First-principles data

Compound & Symmetry & Case & Functional & Remark & Result \\
\hline
MoZnInF$_6$ & P312, no. 149 & (11$\bar{2}$0)-oriented surface, 8.2 Å slab & PBEsol+DMFT & - & maximum dynamically screened moment of a d shell in the paramagnetic state 2.874 μB; largest instantaneous d-shell magnetic moment 2.968 μB \\
Mg$_4$MnSTe$_4$ & I$\bar{4}$, no. 82 & (100)-oriented surface, 14.7 Å slab & PBEsol+DMFT & - & maximum dynamically screened moment of a d shell in the paramagnetic state 4.789 μB; largest instantaneous d-shell magnetic moment 4.811 μB \\
Sc$_2$Co$_3$Pt & R$\bar{3}$m, no. 166 & - & PBEsol+DMFT & - & maximum dynamically screened moment of a d shell in the paramagnetic state 0.355 μB; largest instantaneous d-shell magnetic moment 1.483 μB \\
Mn5BGe3 & P63/mcm & - & PBEsol+DMFT & - & maximum dynamically screened moment of a d shell in the paramagnetic state 2.005 μB; largest instantaneous d-shell magnetic moment 2.660 μB \\
VIrCoAl & F-43m & (110) surface, 6.2 Å film & PBEsol+DMFT & - & maximum dynamically screened moment of a d shell in the paramagnetic state 0.512 μB; largest instantaneous d-shell magnetic moment 1.951 μB; quasiparticle mass renormalization 1.498 \\
Ag$_2$GaBO$_4$ & I$\bar{4}$, no. 82 & Ni$_{\mathrm{Ag}}$ (site 2 of 2), 25% Ni substitution & PBEsol+DMFT & - & maximum dynamically screened moment of a d shell in the paramagnetic state 0.981 μB; largest instantaneous d-shell magnetic moment 1.024 μB \\
Sc2Co3Cu4 & Fmmm & - & PBEsol+DMFT & - & maximum dynamically screened moment of a d shell in the paramagnetic state 0.621 μB; largest instantaneous d-shell magnetic moment 1.509 μB; quasiparticle mass renormalization 1.993 \\
CrRh & P4/mmm & (110) surface, 9.2 Å film & PBEsol+DMFT & doubtful: the result may owe much to the strain of another method's geometry & maximum dynamically screened moment of a d shell in the paramagnetic state 4.172 μB; largest instantaneous d-shell magnetic moment 4.292 μB \\